At the HSE06 with spin–orbit coupling level, Ge/In0.3125Al0.6875P on Ge(110) (remark: this method failed a lab check: barrier for electrons) shows a CBM of the second layer relative to the first layer of 0.0309 eV.